Calculated properties

With r²SCAN, we obtain for Ir7Al in Fm-3m, No. 225 a volume of 14.1 Å³/atom.